Calculated properties

crystal & space group & method & modulus of rigidity [GPa] & E-modulus [GPa] & Poisson's ratio & mass per unit volume [g/cm3] & bulk modulus [GPa] & A^U \\
\hline
CuZrF$_6$ (copper(II) hexafluorozirconate) & #2 & r²SCAN & 18.8 & 39.4 & 0.05 & 3.90 & 9.4 & 4.4 \\
Cr$_4$InCuSe$_8$ & #216 & r²SCAN & 33.5 & 87.5 & 0.31 & 5.62 & 75.5 & 0.31 \\
SnIrY & #189 & r²SCAN & 44.0 & 119 & 0.35 & 10.5 & 128 & 1.4 \\
Ti$_2$ZrTe & #63 & r²SCAN & 31.3 & 86.0 & 0.37 & 6.57 & 114 & 7.8 \\
Ti$_{13}$Zr$_3$ & #38 & r²SCAN & 45.7 & 120 & 0.32 & 5.03 & 110 & 0.03 \\
Sr2Nb5O9 & P4/mmm & r²SCAN & 109 & 276 & 0.27 & 6.28 & 197 & 0.46 \\
AlSbO4 & Pnc2 & r²SCAN & 127 & 320 & 0.26 & 5.84 & 222 & 0.20 \\
Zn$_2$RuLa$_4$ & #12 & r²SCAN & 10.7 & 29.6 & 0.38 & 6.68 & 38.3 & 1.8 \\
Ag$_4$MgSc$_3$ & #123 & r²SCAN & 32.7 & 86.7 & 0.32 & 6.28 & 82.4 & 1.5 \\
InAg$_2$Se$_3$ & #9 & r²SCAN+rVV10 & 7.8 & 22.4 & 0.43 & 5.86 & 55.6 & 3.0 \\
CoCr$_3$As$_4$ & #10 & r²SCAN & 62.1 & 157 & 0.26 & 6.70 & 110 & 0.57 \\
Sn$_{10}$Ir$_4$La$_5$ & #127 & r²SCAN & 41.3 & 108 & 0.31 & 9.26 & 93.8 & 0.14 \\